Simulation summary

amorphous InGaZnO4 generated with a cooling rate of 270 K/ps, O atom (bonded to 2 In and 1 Zn; 2.71 Å from the defect) at interstitial H (charge -1; as a hydroxyl; nearest metals Zn at 2.5 Å, In at 2.7 Å, Ga at 2.9 Å, In at 3.0 Å and In at 3.0 Å) | HSE06 on r2SCAN geometries (remark: such values missed their lab check; a learned potential made the glass; it may ionize in a larger cell; metals trap two of the electrons, and in HSE06 such forms are almost never as stable as charge +1) | ¹⁷O C_Q 5.46 MHz